With r2SCAN+D3(BJ), we obtain for Li2O3Si(110) [Cmc2_1] (9.3-Å-thick slab) an ionization potential of 5.98 eV.

With r2SCAN, we obtain for neutral In_{Ga} (site 3 of 3) in AlGa3InN5 [R3m] (supercell size: 40 atoms) a mean radial shift ⟨Δr⟩ of the defect's first neighbours (negative if inward) of 0.141 Å and a largest displacement of a host atom of 0.172 Å.